First-principles data

| crystal | space group | theory | formation energy from the elements [eV atom⁻¹] |
|---|---|---|---|
| YSc3O6 | Ia-3 | HSE | -3.70 |
| W2AlSi3 | P4mm | r²SCAN | -0.27 |
| zircon-type yttrium chromate(V) | - | r2SCANh | -2.78 |
| La3Ir | Pnma | r²SCAN | -0.54 |